Q: What does PBEsol on r2SCAN+rVV10 geometries give for a free-standing (110) slab of monoclinic (P21/c) ZrO2 with 8 cation layers (H2O coverage of 1 per 39 Å² on each side) (remark: not checked against measurements; sensitive to the arrangement of H)?
A: The vacuum-level difference ΔE_vac between the two sides (absolute value) is 0.00 eV.

Q: What does PBEsol on r2SCAN+rVV10 geometries give for a free-standing (111) slab of monoclinic (P21/c) HfO2 with 5 cation layers (HCl coverage of 3 per 49 Å² on each side) (remark: not checked against measurements; sensitive to the arrangement of H)?
A: The vacuum-level difference ΔE_vac between the two sides (absolute value) is 0.03 eV.